DFT results

VTaN2 [No. 25] by SevenNet-l3i5 (machine-learned potential) → formation enthalpy -1.0 eV/atom
Ge2SSe [No. 31] by PET-MAD-S 1.6 (machine-learned potential) (remark: doubtful: it includes the strain energy of another functional's geometry) → formation enthalpy -0.2 eV/atom
In2Pd [No. 160] by PBE → formation enthalpy -0.2 eV/atom
AuK2F4 [No. 12] by PBE → formation enthalpy -1.9 eV/atom
Ti2PbSrO6 [No. 25] by LDA (remark: doubtful: it includes the strain energy of another functional's geometry) → formation enthalpy -3.1 eV/atom
MnP-type iridium monosilicide [No. 62] by r²SCAN → formation enthalpy -0.7 eV/atom [lab value: formation enthalpy = -133.89 kJ/mol]
Ga3N2Sb [No. 156] by r²SCAN (remark: doubtful: it includes the strain energy of another functional's geometry) → formation enthalpy -0.3 eV/atom
GaV3Ta3Ge [No. 146] by PBE → formation enthalpy -0.2 eV/atom
MoTaN2 [No. 187] by PET-OMAD-S (machine-learned potential) → formation enthalpy -0.9 eV/atom
Zr2Ti2Ge3Si5 [C2] by SCAN (remark: doubtful: it includes the strain energy of another functional's geometry) → formation enthalpy -0.5 eV/atom
GeSi5C5Sn [No. 156] by PBE (remark: doubtful: it includes the strain energy of another functional's geometry) → formation enthalpy 0.3 eV/atom
Ba2SnTiO6 [Fm-3m] by PBEsol → formation enthalpy -2.7 eV/atom
Co4Zr4Sb3P [No. 215] by PBE → formation enthalpy -0.8 eV/atom
NiCoPt2Si4 [No. 6] by LDA (remark: doubtful: it includes the strain energy of another functional's geometry) → formation enthalpy -0.6 eV/atom
BiCa4As [No. 107] by r²SCAN+rVV10 (remark: doubtful: it includes the strain energy of another functional's geometry) → formation enthalpy -1.0 eV/atom
rock-salt carborundum [No. 225] by PBEsol → formation enthalpy 0.4 eV/atom [lab value: SiC (3C, F-43m): formation enthalpy = -62.7 kJ/mol (298 K)]
MoV2TaCN3 [No. 156] by SevenNet-l3i5 (machine-learned potential) → formation enthalpy -0.7 eV/atom
ZrWC2 [No. 166] by PBEsol → formation enthalpy -0.5 eV/atom
VInNi2O6 [No. 146] by PBE+U → formation enthalpy -1.8 eV/atom
W2TaN3 [No. 8] by PBE (remark: doubtful: it includes the strain energy of another functional's geometry) → formation enthalpy -0.4 eV/atom
CdPbF4 [No. 166] by PBEsol (remark: doubtful: it includes the strain energy of another functional's geometry) → formation enthalpy -2.2 eV/atom
Ru7Co [Pmmm] by vdW-DF-C09 (remark: doubtful: it includes the strain energy of another functional's geometry) → formation enthalpy 0.1 eV/atom
Mo3HfN4 [No. 10] by PBE → formation enthalpy -0.7 eV/atom
Mn2Fe5Ni [Amm2] by PBEsol → formation enthalpy 0.1 eV/atom
Sn2Zn2Au [No. 37] by PBE → formation enthalpy 0.0 eV/atom
Ca2TeSe [No. 99], P4mm ordered phase, 50% dissimilar pairs by PBEsol → formation enthalpy -1.8 eV/atom
ZnCdGeO3 [P4mm] by LDA (remark: doubtful: it includes the strain energy of another functional's geometry) → formation enthalpy -1.0 eV/atom
CdCs2Se2O6 [No. 166] by PBEsol (remark: doubtful: it includes the strain energy of another functional's geometry) → formation enthalpy -1.3 eV/atom
SrBaNBr [No. 160] by PBE (remark: doubtful: it includes the strain energy of another functional's geometry) → formation enthalpy -1.3 eV/atom
In4N3P [P-43m] by r²SCAN → formation enthalpy 0.0 eV/atom
CrVMnO4 [No. 15] by PBE+U → formation enthalpy -2.4 eV/atom
Hf3Co3GeSi2 [P-62m] by PBE → formation enthalpy -0.7 eV/atom